Calculated properties

With HSE06, we obtain for interstitial Pd in alpha-As2Te3 (C2/m) (remark: a lower state may be missing; a charge may not be stable; this method missed its lab check on levels) a zero-phonon energy for electron capture at a centre of charge +1 of 0.57 eV, a Franck-Condon shift d$_{FC}$ for capture of an electron by a center of charge +1 of 0.09 eV, a peak emission energy E$_{em}$ for electron capture at charge +1 (if radiative) of 0.48 eV and an emission bandwidth at 300 K for electron capture by a center of charge +1 of 0.16 eV.
Calculations on the aqueous cleavage of the Si-N bond of SiF3-N(SiH3)2 (a cluster model of silicon nitride) by HF2⁻ (4 further explicit waters, etchant at 1 mol/L, associative path) with ωB97M-V/SMD//B3LYP-D4 (remark: this method missed its lab check) yield a ΔE$_{elec}$ of the reactant complex vs. separated reactants of -30.7 kJ/mol, an electronic energy of transition state 1 (silicon–fluorine bond formation) referenced to the infinitely separated reactants of -33.1 kJ/mol, an electronic energy of the first intermediate (adduct) relative to the separated reactants of -92.9 kJ/mol, an E$_{el}$(TS2) − E$_{el}$(separated reactants) for Si-F bond formation and H transfer of -67.0 kJ/mol, a ΔE$_{elec}$ of INT2 (adduct) vs. separated reactants of -98.7 kJ/mol and an electronic energy of TS3 (2 H transfers) relative to the separated reactants of -83.4 kJ/mol.
Calculations on diamond(100)-(2×1), with one H on each dimer atom, after adsorbing 7.9 O per nm² (1.01 nm² cell) with rev-vdW-DF2//r²SCAN+rVV10 (remark: r2SCAN+rVV10 missed its lab check on level shifts) yield a shift of the vacuum level from the unmodified surface, relative to the potential deep in the slab of 0.95 eV.
Calculations on a defect pair of a N interstitial and a Sn atom occupying a Hf lattice site ($\mathrm{N_{i}}$–$\mathrm{Sn_{Hf}}$) in monoclinic HfO$_2$ (P2$_1$/c) (charge +1) with r²SCAN yield an O Bader charge (one atom, 1.3 Å from the defect center) of -0.92 e, an O Bader charge (one atom, 1.7 Å from the defect center) of -1.26 e, an O Bader charge (one atom, 2.1 Å from the defect center) of -1.33 e, an O Bader charge (one atom, 2.5 Å from the defect center) of -1.29 e, a Hf Bader charge (one atom, 2.5 Å from the defect center) of 2.58 e and a Hf Bader charge (one atom, 2.9 Å from the defect center) of 2.66 e.
Calculations on a defect pair of a Zn atom occupying an Al lattice site and a Mg atom occupying an Al lattice site ($\mathrm{Zn_{Al}}$–$\mathrm{Mg_{Al}}$) in α-Al$_2$O$_3$ (charge -1, spin 1/2, about C1 symmetry, nucleus: O with 3 Al at 1.82 to 1.92 Å and 1 Zn at 1.95 Å, 2.66 Å from the atom with the most spin) with r²SCAN on HSE06 geometries (remark: HSE06, which gave the structure, may spread the hole too far) yield an electric quadrupole interaction constant eQV_zz/h of O-17 of 2.34 MHz and a Voronoi atomic spin population ρ of 0.037 electrons.
With binary-encounter-Bethe (BEB) theory on Hartree-Fock orbitals with an ωB97M-V threshold, we obtain for gaseous Si(NHMe) (name: (methylamido)silicon) (remark: this method missed its lab check) a peak electron-impact TICS of 9.17 Å².
With LAK on r²SCAN geometries, we obtain for an In atom (bonded to 5 O; to 6 O without the defect; 2.66 Å from the defect) at an O vacancy (charge +2; the missing O was bonded to 2 In and 2 Ga; nearest metals In at 2.2 Å, Ga at 2.3 Å, Ga at 2.4 Å, In at 2.7 Å and Ga at 3.3 Å) in a-InGaZnO$_4$ (remark: such values missed their lab check, which had only other elements; a learned potential made the glass) a ¹¹⁵In quadrupole coupling C_Q (eQV_zz/h) of -313 MHz.
Calculations on 3C-SiC (F-43m) with V on 3.12% of the Si sites (1.5×10²¹ cm⁻³) (periodic array of neutral dopants, at the undoped r2SCAN lattice, site symmetry -42m, no spin-orbit coupling) with HSE06 on r²SCAN geometries (remark: not checked against measurements; another form is close in energy, and other methods may prefer it) yield a computed majority-spin in-gap impurity band centroid above the valence band edge of 0.48 eV, a computed E$_{bottom}$(in-gap impurity band, majority spin) − E$_V$ of 0.45 eV, a computed top of the majority-spin in-gap impurity band relative to the VBM of 0.55 eV, a fractional occupancy f of the majority-spin impurity band within the gap of 100 %, a V site-projected character of the majority-spin impurity band (IB) within the bandgap of 70 % and a weight of the majority-spin in-gap impurity band on the neighbors of V of 8 %.